V_Si near the interface in SiO₂/4H-SiC model 4, with SiO₂ on both polar faces, 1.3 Å from the SiO₂/4H-SiC(0001̄) interface (C face, interface 2), on the SiC side, site bonded to 4 C
functional: HSE06
remark: one site in one model; the defect moves or rebonds away from this site; this method missed its lab check
isotropic C-13 hyperfine coupling of the atom with the most spin (charge state +1): 114.9 MHz